First-principles data

With ωB97M-V//ωB97X-D3(BJ), we obtain for the gas-phase dissociation MoO2Cl2(py)⁻ → MoO2Cl2⁻ + pyridine (py: pyridine) (remark: not checked against measurements) a reaction energy for dissociation at 0 K of 0.31 eV.